DFT results

## VNi₆Pt (P-6m2, #187)
r2SCAN meta-GGA results
shear modulus: 83.4 GPa
Young's modulus: 222 GPa
Poisson ratio: 0.33
density: 10.9 g/cm³
hydrostatic bulk modulus: 215 GPa
universal anisotropy index: 0.27

## C₁₀H₁₀LiNO₃ (C2, #5)
r2SCAN+rVV10 results
hole density of states mass: 5.3 m_e
effective density of valence states at 300 K: 3e+20 per cm³
distance to the next valence band: 0.09 eV

## OsBr₅Cl (P-1, #2)
r2SCAN+rVV10 results
electrons per atom (filled shells, Os 5d): 6.3
band centre from the valence band top (filled shells, Os 5d): -3.39 eV
electrons per atom (filled shells, Br 4p): 5.1
band centre from the valence band top (filled shells, Br 4p): -2.99 eV
electrons per atom (filled shells, Cl 3p): 5.3
band centre from the valence band top (filled shells, Cl 3p): -3.03 eV

## Ac2BiHO (I-4m2)
r2SCAN meta-GGA results
mean Bader basin volume (Ac): 25.3 Å³
mean Bader basin volume (Bi): 46.1 Å³
mean Bader basin volume (O): 15.6 Å³
mean Bader basin volume (H): 9.9 Å³

## Na₂CaPbF₆ (R3, #146)
r2SCAN meta-GGA results
electron mass (in the ab plane): 1.2 m_e
electron mass (along c): 0.74 m_e

## Mg₂Au₄Ga (C2/m, #12)
r2SCAN meta-GGA results
unscreened plasma energy of free electrons: 6.63 eV
least unscreened plasma energy over polarisations: 5.75 eV
lowest plasmon: 9.96 eV
plasmonic quality −ε1/ε2 at 633 nm: 0.66
sunlight absorbed by an opaque piece: 25 %
daylight through a 10 nm film: 20 %

## Ti3Cu2O (P4132)
r2SCAN meta-GGA results
elastic constant (C11): 260 GPa
elastic constant (C12): 116 GPa
elastic constant (C44): 105 GPa

## V₃Fe₄Zn (R-3m, #166)
r2SCAN meta-GGA results
bulk modulus: 128 GPa